At the r²SCAN ΔSCF on r²SCAN+rVV10 geometries level, a C atom (in C8H10O2Ru; bonded to 3 C and Ru; one of 2 alike) of the adsorbed product of the step Ru(dmbd)(CO)3 → Ru(dmbd)(CO)2* + CO* (dmbd = 2,3-dimethylbutadiene) on clean (110) surface of molybdenum (adsorption density 0.89 nm⁻²) (remark: not checked against measurements; the product may have lower forms) shows an initial-state part of the C 1s shift (relative to C bonded to 3 C and Ru in gaseous Ru(dmbd)(CO)3, after adding the adsorbate-free surface's work function) of 0.31 eV.

According to r²SCAN ΔSCF on r²SCAN+rVV10 geometries, a C atom (bonded to H, 2 C and Ru; one of 4 alike) of intact adsorbed tricarbonyl(1,3-cyclohexadiene)ruthenium on clean TiN(100) slab (adsorption density 0.86 nm⁻²) (remark: not checked against measurements) has an initial-state part of the C 1s shift (relative to C bonded to H, 2 C and Ru in gaseous Ru(chd)(CO)3, 1.43, 1.51 and 2.22 Å from its heavy neighbours, after adding the adsorbate-free surface's work function) of -0.73 eV.

At the r²SCAN ΔSCF on r²SCAN+rVV10 geometries level, a C atom (bonded to 2 H, N and C; C-N 1.48 Å, C-C 1.54 Å) of intact adsorbed trimethyl(pyrrolidino)silane on Ru(0001)-(2×2) with 0.25 ML of O in hcp sites (adsorption density 0.99 nm⁻²) (remark: not checked against measurements) shows an initial-state part of the C 1s shift (relative to C bonded to 2 H, N and C in gaseous SiMe3(NC4H8), after adding the adsorbate-free surface's work function) of 1.30 eV.